formula; symmetry; theory; a-axis lattice constant [Å]; lattice parameter c [Å]
SrRh2SiGe; I4mm, No. 107; r²SCAN; 4.152; 10.73